Ca2Zn2Ge in C2/m was studied in r²SCAN, where its field gradient Vzz (Ge) equals -6.92 ×10²¹ V/m², its field gradient's asymmetry (Ge) equals 0.93, its quadrupole coupling size (Ge) equals 32.8 MHz and its highest NQR line (Ge) equals 5.06 MHz.